Simulation summary

[MACE-MPA-0 (machine-learned potential)] Ru2BaO8 [C2/m, monoclinic]: atomic volume = 18 Å3/atom
[MACE-MPA-0 (machine-learned potential)] Hf3MnIr2 [P4/mmm], neutral Mn vacancy, 24-atom cell, from the pure elements: ΔEf = 1.4 eV
[DSH] PbGeN6Br2 [Pm, monoclinic]: calculated electronic band gap = 3.7 eV
[hybrid DFT (HSE06)] LaZrNi2Ge2 [P-3m1], (11-20) surface, 6.3 Å film: average DOS within approximately ±0.2 eV of the Fermi level = 0.567 states/eV per atom
[M06-SX] PdSi3P2 [P1, triclinic], Ge-on-Si substitution (site 6 of 6), 1/18 substitution: calculated widest band gap in the vicinity of the Fermi level = 0.350 eV, calculated HOMO-LUMO energy gap ΔEHL = 0.350 eV
[N12] Zn2Pd4Ca [I4/mmm, tetragonal]: ΔEf = -0.5 eV/atom
[DFT (r2SCAN)] Nb2TiSi6 [C222, orthorhombic], (001) face, 19.7 Å thin film: average nearest-neighbor distance ⟨dNN⟩ = 2.562 angstrom, slab thickness between the outermost nuclei = 17.51 angstrom, min. internuclear distance = 2.544 angstrom
[hybrid DFT (HSE06)] Pt5W [Cmmm, orthorhombic], (100) face, 5.8 Å thin film: work function = 5.3 eV
[vdW-DF2] Zn2SSe [Pmc21, orthorhombic], Al-on-Zn substitution (site 3 of 4), 1/16 substitution (remark: doubtful: it includes the strain energy of another functional's geometry): substitutional energy = 0.3 eV
[DFT (PBEsol)] Ir5WV4 [P4/mmm, tetragonal], (101) face, 10.8 Å thin film (remark: doubtful: the cells may differ in a second way, such as a distortion that only some of them made, so their differences needn't come from the stated change): surface energy γ = 3.2 J/m2
[BLYP] ZnPtIrMg [F-43m, cubic], Ag-on-Pt substitution, 1/8 substitution: average DOS within approximately ±0.4 eV of the Fermi level = 0.277 states/eV per atom
[MACE-MPA-0 (machine-learned potential)] Rh5NbSi [P4/mmm, tetragonal], Fe-on-Rh substitution (11-fold site), 1/20 substitution: substitutional energy = 0.7 eV
[hybrid DFT (HSE06)] AgBC4N4 [P-43m], Ga substituting for B, 1 in 4 (remark: doubtful: it includes the strain energy of another functional's geometry): substitutional energy = 1.1 eV
[DFT (LDA)] GaNi2Ge2 [Pmmn, orthorhombic]: calculated electronic band gap = 0.0 eV
[DFT (PBEsol)] PtCoFe9Mn [P4mm, tetragonal], neutral Fe vacancy (site 1 of 6), 24-atom simulation cell, with respect to the elemental phases: ΔEf = 1.7 eV
[MACE-MPA-0 (machine-learned potential)] Sc3URe8 [P3m1]: ΔEf = -0.2 eV/atom